Computed values

formula & space group & case & theory & remark & result \\
\hline
a free-standing (100) film of 6 cation layers cut from polar orthorhombic (Pca21) ZrO2 & - & polar axis c, 1×2 cell, bare, doped with 2 Y for Zr and 1 O vacancy per 51 Å² cell, dopants in the middle layers & one-shot HSE06 on r²SCAN+rVV10 orbitals and geometries & not checked against measurements; the doped film is only metastable; the k-mesh can miss a band edge & ionisation potential referenced to the higher of the two faces' vacuum levels 8.35 eV; ionisation potential referenced to the lower of the two faces' vacuum levels 8.01 eV; electron affinity Eea of the termination with the higher vacuum energy 3.44 eV; electron affinity Eea of the termination with the lower vacuum energy 3.10 eV; calculated energy gap (counting any surface states) 4.91 eV \\
van der Waals stack of two identically oriented BN monolayers in the Ab Bc arrangement & - & +1% equibiaxial strain, bottom-up stacking notation, uppercase anions & DFT-LDA & not checked against measurements & vertical separation between the closest atomic planes of neighboring layers 3.221 Å; Δφ (electrostatic potential in vacuum, above minus below) 159.6 mV; rigid-layer shear (C) mode frequency 37.9 cm-1; interlayer breathing mode of rigid layers 82.2 cm-1; difference in mean electrostatic potential at the atomic sites (upper layer minus lower) 155.2 mV \\
In2O3 in the amorphous phase & - & In atom (bonded to 6 O at 2.12 to 2.36 Å), melt-quench model no. 4, without defects & r2SCAN meta-GGA & such values missed their lab check, which had only other elements; a learned potential made the glass & C_Q (e²qQ/h) of ¹¹⁵In 200 MHz; quadrupolar asymmetry parameter ηQ 0.17 \\
Co & Fm-3m & O_i migration, FM, p(O2) = 1 bar, dilute-solution approximation, compound formation neglected & r²SCAN + harmonic transition-state theory on rescaled RPBE geometries and vibrations & the same calculation in RPBE missed its lab check on diffusivities; this functional tends to overestimate metals' moments; beyond the dilute limit, so only a formal value & log₁₀ of the permeability Φ (atoms m⁻¹ s⁻¹) at 100 °C 4.5 \\
(100) HfF4 surface & - & reaction Hf(hfac)* + 3 F* → Hf vacancy + HfF3(hfac)(g) at a top Hf atom (originally bonded to 6 F), 1.52 nm² surface cell & HSE06-D3(BJ)//r²SCAN+rVV10 & not checked against measurements & desorption energy of the volatile etch product 3.79 eV \\
I-substituted ZnO (P63mc, O-site dopant fraction 6.25%, dopant concentration 2.6×10²¹ cm⁻³) & - & periodically doped with neutral impurities, r2SCAN cell parameters from before doping, excluding SOC & r2SCAN meta-GGA & the same calculation in HSE06 missed its lab check & calculated band-gap change ΔEg for jellium electron doping of the pure host to the same carrier concentration -0.057 eV; shift of the absorption edge to higher energy in the dopant-free host with the same number of extra electrons in jellium 1.958 eV; electron optical effective mass (undoped host, same electron concentration, jellium background) 0.583 m_e; bare free-carrier plasmon energy of the impurity-free host with the same number of added electrons in jellium 2.50 eV \\
bare NiAl(110) & - & N atom (bonded to 2 C and Hf, and to Al of the surface; one of 2 alike) of intact adsorbed Hf(NMe2)4, coverage 1.08 per nm² & PBEsol ΔSCF on r²SCAN+rVV10 geometries & its lab check passed, but had no case like this & N 1s binding energy (referenced to the Fermi level, calibrated to one measured line) 398.34 eV \\
gas-phase dissociative electron attachment e⁻ + InCl2(OtBu) → InCl2 + OtBu⁻ & - & - & PBE0-D3(BJ)//ωB97X-D3(BJ) & not checked against measurements & thermodynamic threshold energy at 0 K 1.18 eV \\
rutile TiO2 & P42/mnm & aluminum at an interstitial site, chemical potentials referenced to the elemental phases & r²SCAN with HSE06 band edges & a lower state may be missing; not checked against measurements & E_form (EF at midgap) -5.76 eV; defect charge state q (EF at midgap) 3 e \\
GaF3(01-12) at its fivefold site & - & ligand transfer F* + SiCl2(CH3)2 → Cl* + SiFCl(CH3)2, which hands Cl to a top Ga atom (originally bonded to 5 F), 2.01 nm² cell & r²SCAN+rVV10 & - & chlorine-gallium distance in the transition-state geometry, for the bond that forms 2.36 Å; silicon-fluorine distance in the transition-state geometry, for the bond that forms 2.26 Å; Si-Cl separation at the saddle point (bond broken in the reaction) 2.29 Å; lower bound on the magnitude of the transition-state imaginary frequency 83 cm-1 \\
hydroxylated MgO(111), with 13.1 bridging OH per nm² & - & etch step *Mg + *OH + HCl(g) → *Mg-Cl + H2O(g) (HCl turning OH into H2O), 0.91 nm² surface cell & HSE06-D3(BJ)//r²SCAN+rVV10 & the saddle covers only a later part of the step; the saddle may be that of another motion & calculated electronic band gap of the thin slab in the transition structure, with surface states included 3.49 eV \\
amorphous La2O3/amorphous HfO2 heterostructure & - & O atom (bonded to 1 Hf at 2.00 Å and 3 La at 2.51 to 2.63 Å; 1.3 Å into the amorphous La2O3 from the interface) in a stack & r²SCAN ΔSCF on HSE06 geometries & atoms' shifts narrowly missed their lab check; one small model of the interface & O 1s core-electron binding energy shift (ΔCEBE), with the a-La2O3 interior average set to zero 0.66 eV \\
fluorine incorporated in place of oxygen in an amorphous Ga-Zn-O network (Ga-to-Zn ratio of 1 to 5) & - & mean over 7 sites with 3 Zn around the defect's anion, Fermi level at the conduction band minimum, against ½F2 and ½O2 & HSE06 hybrid DFT & a learned potential made the glass; not checked against measurements; some of its traps are shallow in r2SCAN, and may ionise in a larger cell & ΔEf (charge -1) 0.10 eV \\
Si(111) surface with each topmost Si atom capped by a single CH3 & - & etch step (*Si)3Si(CH3) + HF(g) → (*Si)3SiF + CH4(g) (HF replacing CH3), 1.15 nm² surface cell & r²SCAN+rVV10 & - & change in surface-normal dipole per cell at the TS vs. the pre-reaction surface (outward positive) -0.03 e Å; net charge on the reacting Si atom at the transition state from Hirshfeld population analysis 0.17 e; net charge on the reacting C atom at the transition state from Hirshfeld population analysis -0.15 e; net charge on the reacting F atom at the transition state from Hirshfeld population analysis -0.22 e; net charge on the reacting H atom at the transition state from Hirshfeld population analysis 0.04 e; outward dipole difference per cell, μ_final − μ_initial, between the surfaces after and before the step, with any gaseous product desorbed -0.13 e Å \\
dissociation of adsorbed CH3CH2CH2C into adsorbed CH3CH2CHC and H on the Al/Sc-terminated Al3Sc(111) surface & - & - & harmonic transition-state theory on rev-vdW-DF2 & this method missed its lab check on barriers & base-10 logarithm of the forward reaction rate constant in s⁻¹ at 200 °C 9.1; base-10 logarithm of the forward reaction rate constant in s⁻¹ at 300 °C 9.9; base-10 logarithm of the forward reaction rate constant in s⁻¹ at 400 °C 10.5; log₁₀(k_−1/s⁻¹), reverse step, per site with θ = 1 for each reacting adsorbate, T = 300 °C 6.2 \\
reaction Ni(Me-amd)2* → Ni(CH3NC(CH2)NCH3)(Me-amd)* + H* on Si-terminated NiSi2(111) & - & Me-amd: N,N'-dimethylacetamidinate & harmonic transition-state theory on RPBE//rev-vdW-DF2 & - & base-10 logarithm of the forward reaction rate constant in s⁻¹ at 200 °C 0.6; base-10 logarithm of the forward reaction rate constant in s⁻¹ at 300 °C 2.6; base-10 logarithm of the forward reaction rate constant in s⁻¹ at 400 °C 4.0; log₁₀(k_−1/s⁻¹), reverse step, per site with θ = 1 for each reacting adsorbate, T = 300 °C 5.2; log10 of the reaction probability per gas-surface collision at 300 °C -3.2 \\